At the r2SCAN on HSE06 geometries level, the carbon–vacancy pair (CGe–VGe) in germanium (at the measured lattice, charge -3, spin 1/2, about Cs symmetry, nucleus: Ge with 4 Ge at 2.45 to 2.46 Å, 5.8 Å from the atom with the most spin, mean of 2 alike) shows an atomic spin population (Voronoi partitioning) of 0.015 electrons.